We ran r2SCAN with spin–orbit coupling on CaSnSeS [Pmm2] (remark: The undoped crystal's own electrons and holes change the coefficient by 10 μV/K or more up to 10¹⁸ per cm³ at 300 K, up to 10¹⁹ at 600 K and up to 10¹⁹ at 900 K, and the second set's often at heavier doping and lower temperature too. Those values hang on the gap, and on giving electrons and holes the same relaxation time. r2SCAN usually makes a gap too narrow. HSE06 gives these bands a gap of 0.13 eV) and found that its undoped Seebeck coefficient (c, 300 K) is -63 μV/K, its undoped Seebeck coefficient (c, 600 K) is -34 μV/K and its undoped Seebeck coefficient (c, 900 K) is -37 μV/K.